trigonal MgZrCl₆ (P3̄1c, trigonal) by r2SCAN+rVV10 -> density 2.68 g/cc, decomposition energy (negative if stable) -9 meV atom⁻¹, cohesive energy (E_coh) 4.15 eV/atom
cubic SmCu₄Ag (F4̄3m, cubic) by r2SCAN -> formation energy per atom -0.21 eV/atom
chalcopyrite silver indium disulfide, (101)-oriented surface by DD-RSH-CAM, as a correction to r2SCAN+rVV10 -> DD-RSH-CAM ionization potential 6.64 eV, DD-RSH-CAM electron affinity 4.60 eV
melilite-type Tm₂Be₂GeO₇ by r2SCAN -> formation energy per atom -3.15 eV/atom
tetragonal ordered Hf₀.₈₇₅Zr₀.₁₂₅O₂ (I4̄m2, tetragonal) by a search for hops corrected in HSE06 (with a learned potential, which alone relaxed some or all structures) -> HSE06 migration barrier of interstitial Cu along the lowest-energy path 0.993 eV
orthorhombic ordered Mg₀.₅Zn₀.₅S (Pna2₁, orthorhombic) by HSE06 -> theoretical E_g 4.04 eV
hexagonal Ti₆AlSi (P6̄m2, hexagonal) by r2SCAN -> G 43 GPa, Young's modulus (Y) 117 GPa
hexagonal NbCoRu (P6₃/mmc, hexagonal) by r2SCAN -> bulk modulus B 249 GPa
hexagonal PrCrGe₃ (P6₃/mmc, hexagonal), (112̄0)-oriented surface by r2SCAN -> γ_surf 1.12 J/m2
Zr3Rh4Ga8 (Fm-3m) by r2SCAN -> G 66 GPa, Young's modulus (Y) 174 GPa
rhombohedral Cs₃AgSe₂ (R3̄c, rhombohedral) by HSE06 -> theoretical E_g 2.78 eV
orthorhombic BaCuScSe₃ (Cmcm, orthorhombic), (131)-oriented surface by r2SCAN+rVV10 -> γ_surf 0.71 J/m2
monoclinic InAl₂N₃ (Cm, monoclinic), (101)-oriented surface by r2SCAN+rVV10 (remark: from the mean of two faces 1.4 eV apart) -> semilocal IP 5.47 eV, depth of the conduction band minimum below the vacuum level in semilocal DFT 3.35 eV
Mg2Zn3SeS4 (Cm) by r2SCAN -> shallow-donor binding energy in the hydrogenic effective-mass approximation 54.3 meV, donor Bohr radius 17.1 angstrom, static dielectric constant for point-charge screening 7.8
cubic NaBa₄B₃N₆ (Im3̄m, cubic) by the study of doping limits (r2SCAN, against HSE06's band edges) -> p-type pinning level E_pin − E_VBM 0.98 eV, n-type doping limit below the CBM 0.25 eV, larger of the n-type and p-type doping limits 0.98 eV
rhombohedral SrGe(BO₃)₂ (R3̄, rhombohedral) by r2SCAN -> G 63 GPa, Young's modulus (Y) 163 GPa
HfPd8 (I4/mmm) by r2SCAN -> theoretical E_g 0.00 eV
rhombohedral InSb₃Se₆ (R3m, rhombohedral), (101̄7)-oriented surface by r2SCAN+rVV10 -> γ_surf 0.41 J/m2
hexagonal Zr₅NiSn₃ (P6₃/mcm, hexagonal), (112̄2)-oriented surface, spin polarisation off by r2SCAN (remark: perhaps lowered by a distortion) -> γ_surf 1.54 J/m2
rhombohedral Ca₃Bi₂Te₆ (R3̄m, rhombohedral) by r2SCAN+rVV10 -> theoretical difference between the minimum direct gap and the fundamental band gap of the freestanding monolayer 0.03 eV, monolayer ionization potential 5.79 eV, vacuum-level shift from one side of a freestanding layer to the other 0.00 eV, theoretical band gap increase from bulk to freestanding monolayer 0.58 eV, net sheet magnetisation of a free-standing layer 0 μB per nm²
orthorhombic HfB (hafnium monoboride) (Cmcm, orthorhombic), (001)-oriented surface by r2SCAN -> electron work function 3.25 eV
monoclinic Ba₁₅YZr₄Ti₁₂O₄₈ (Cm, monoclinic) by r2SCAN -> G 85 GPa, Young's modulus (Y) 210 GPa
orthorhombic platinum monogermanide, (210)-oriented surface by r2SCAN+rVV10 -> electron work function 5.06 eV
cubic NaAsF₆ (sodium hexafluoroarsenate(V)) (Fm3̄m, cubic) by r2SCAN with spin-orbit coupling -> r²SCAN linear spin-splitting constant α_CBM 0.00 eV Å, r2SCAN Rashba fraction of the CBM spin texture 0.00 %, valley splitting at the valence band maximum (r2SCAN) 0.000 meV